According to hybrid DFT (HSE06), C on Si's site next to Zn on Si's site in diamond cubic Si in Fd-3m (charge 0, spin 1, about C3v symmetry, nucleus: Si with 4 Si at 2.35 to 2.37 Å, 2.35 Å from the atom with the most spin, mean of 3 alike) has a Voronoi atomic spin population ρ of 0.007 electrons, a l = 0 projected spin population in the atom's PAW sphere of -0.001 electrons and a d-projected spin magnetization within the atom's PAW sphere of 0.002 electrons.